{"compound": "CaC₇", "space_group": "No. 65", "system": "spin-orbit: if heavy", "method": "anisotropic Eliashberg theory in r2SCAN", "superconducting transition temperature from anisotropic Eliashberg theory in r2SCAN, including any correction for spin-orbit coupling [K]": 19.7}
{"compound": "KCu4Se3", "space_group": "P4/mmm", "system": "(101) surface", "method": "r²SCAN", "surface energy σ [J m⁻²]": 0.29}
{"compound": "Ho₆PoO₁₂", "space_group": "No. 148", "method": "r²SCAN", "remark": "4f moments left out", "magnetic moment per atom [μB/atom]": 0.00}
{"compound": "Ga₃OCl₅", "space_group": "No. 14", "method": "r2SCAN+rVV10", "crystallographic density Dx [g/cc]": 2.85, "decomposition energy (negative if stable) [meV atom⁻¹]": 49, "cohesive energy of the solid [eV atom⁻¹]": 3.44}
{"compound": "Sc₂PrBaTlSe₂S₄", "space_group": "No. 9", "system": "temperature: 300", "method": "HSE", "BTE-predicted c-direction phonon thermal conductivity κph at room temperature in HSE06 [W/m-K]": 0.56}
{"compound": "BePtV₆", "space_group": "No. 200", "method": "r²SCAN", "crystallographic density Dx [g/cc]": 8.15, "decomposition energy (negative if stable) [meV atom⁻¹]": 56, "cohesive energy of the solid [eV atom⁻¹]": 4.96, "density of states at the Fermi level [per eV per atom]": 1.01}
{"compound": "Al₄Zr₇C₁₀", "space_group": "No. 164", "method": "r²SCAN", "magnetic moment per atom [μB/atom]": 0.00}
{"compound": "BSCl", "space_group": "P63mc", "method": "HSE06+D3", "calculated lowest direct bandgap [eV]": 4.48, "crystallographic density Dx [g/cc]": 2.65, "decomposition energy (negative if stable) [meV atom⁻¹]": 37}
{"compound": "uzonite (As₄S₅)", "method": "r²SCAN", "r2SCAN electronic dielectric constant": 5.79}
{"compound": "PdMgO₃", "space_group": "No. 161", "method": "r²SCAN", "calculated Eg [eV]": 1.02}
{"compound": "Rb3Ca2VMo2O12", "space_group": "C2", "method": "Boltzmann equation in the hybrid HSE06", "relative weight of the Wigner coherence term in κ_lat at room temperature (BTE with the HSE06 hybrid functional) [%]": 49.95, "max-to-min anisotropy ratio of the phonon thermal conductivity at room temperature from HSE06 BTE calculations": 1.28, "lattice thermal conductivity along the least conductive direction at room temperature (BTE, HSE06) [W/m-K]": 0.75, "HSE06-BTE average phonon linewidth normalized by frequency at room temperature [%]": 4.61, "κl,avg (HSE06, T = 300 K) [W/m-K]": 0.84}
{"compound": "(001) Pd₃Si₂ surface", "space_group": "No. 11", "method": "r²SCAN", "vacuum work function [eV]": 4.89}
{"compound": "OsKAs", "space_group": "No. 129", "method": "r²SCAN", "crystallographic density Dx [g/cc]": 5.64, "cohesive energy of the solid [eV atom⁻¹]": 4.15}
{"compound": "ZnGeP₂", "space_group": "No. 115", "system": "temperature: 300, grain: 20", "method": "Boltzmann equation in PET-MAD, on a structure that the potential relaxed and DFT didn't", "average lattice thermal conductivity at room temperature from the Boltzmann transport equation with a machine-learned potential [W/m-K]": 50.34, "κL along the highest-κL direction (BTE, MLIP, 300 K) [W/m-K]": 52.00, "lattice thermal conductivity along the least conductive direction at room temperature (BTE, machine-learned potential) [W/m-K]": 47.03, "MLIP-based Boltzmann-transport lattice thermal conductivity anisotropy (highest/lowest direction) at room temperature": 1.11, "orientation-averaged phonon thermal conductivity at room temperature excluding phonon-isotope scattering (BTE with MLIP force constants) [W/m-K]": 57.57, "average fractional linewidth Γ/ω at room temperature from the phonon BTE with an ML potential [%]": 0.70, "experimental value": "ZnGeP2 (chalcopyrite, I-42d): thermal conductivity = 36 W/(m K) (single crystal)"}
{"compound": "NbTiTe₄", "space_group": "No. 13", "method": "r2SCAN+D4", "crystallographic density Dx [g/cc]": 6.48, "decomposition energy (negative if stable) [meV atom⁻¹]": 23, "density of states at the Fermi level [per eV per atom]": 0.39}
{"compound": "OsRuRe₈", "space_group": "No. 6", "method": "r²SCAN", "bulk modulus B0 [GPa]": 387}